First-principles data

wurtzite ZnO(0001) capacitor with shorted RuAl(110) electrodes, 8 cation planes thick, CsCl-type RuAl strained to fit the film, abrupt single-domain model, at the interface that the polarization points away from by r²SCAN+rVV10 (remark: not checked against measurements; the electrode is strained by up to 6.2%; an electrode reconstructed) -> areal density of contacts from the film's Zn to the electrode's Ru 4.4 per nm², shortest length of contacts from the film's Zn to the electrode's Ru 3.07 Å, mean length of contacts from the film's Zn to the electrode's Ru 3.08 Å